ScNb2Ni9 (P4/mmm) by r²SCAN => dNN(Nb–Ni) 2.53 Å, Ni–Ni nearest-neighbor distance 2.56 Å, dNN(Sc–Ni) 2.58 Å
Ta2WAu (Cmmm) by r²SCAN => Au–Au nearest-neighbor distance 2.79 Å, Ta–Ta nearest-neighbor distance 2.79 Å, W–W nearest-neighbor distance 2.79 Å
KH2F3 (C2/c) by r²SCAN => dNN(H–F) 1.02 Å, dNN(K–F) 2.68 Å
Mg3Ru2Ga3 (P-62m) by r²SCAN => dNN(Ru–Ga) 2.61 Å, dNN(Mg–Ru) 2.73 Å
C16H10O4 (P21/c) by r²SCAN+rVV10 => dNN(C–H) 1.08 Å, dNN(C–O) 1.36 Å
C14H12Cl2F3NO5 (P1) by r²SCAN+rVV10 => dNN(H–N) 1.02 Å, dNN(C–H) 1.08 Å, dNN(C–O) 1.21 Å, dNN(C–F) 1.34 Å, C–C nearest-neighbor distance 1.38 Å, dNN(C–Cl) 1.73 Å
SrNi4Zn8 (I4/mmm) by r²SCAN => dNN(Ni–Zn) 2.49 Å, dNN(Sr–Zn) 2.96 Å
Y3Hf3Rh9Si2 (P-62m) by r²SCAN => dNN(Rh–Si) 2.41 Å, dNN(Hf–Rh) 2.67 Å, dNN(Y–Si) 2.98 Å
BaCaPd2P2 (P-3m1) by r²SCAN => dNN(Pd–P) 2.39 Å, dNN(Ca–Pd) 3.13 Å, dNN(Ba–P) 3.39 Å
Sr3Cu8Zn3 (Immm) by r²SCAN => Cu–Cu nearest-neighbor distance 2.47 Å, dNN(Cu–Zn) 2.47 Å, dNN(Sr–Cu) 2.93 Å
Pt2Ga2Bi (I4/mmm) by r²SCAN => dNN(Pt–Ga) 2.54 Å, dNN(Pt–Bi) 3.11 Å
CsEuTe3O8 (P-1) by r²SCAN => dNN(Te–O) 1.85 Å, dNN(Eu–O) 2.30 Å, dNN(Cs–O) 3.11 Å